Computed values

r2SCAN gives tetragonal Sc3Ni2Ga (110) (P4/mmm) (d_slab = 4.5 Å) a mean distance to the nearest neighbour of 2.520 Å, a distance between the film's outermost nuclei of 2.430 Å and a shortest distance between two atoms of 2.441 Å.